DFT results

At the MS-B86bl level, GaBiS₂ [P2/c] shows a mean density of states in a window of roughly ±0.2 eV centred on E_F of 0.119 states/eV per atom.

According to r2SCAN, ScAgZn₂ [Fm3̄m] (remark: without LO-TO splitting) has a highest optical phonon frequency at Γ of 248 cm⁻¹.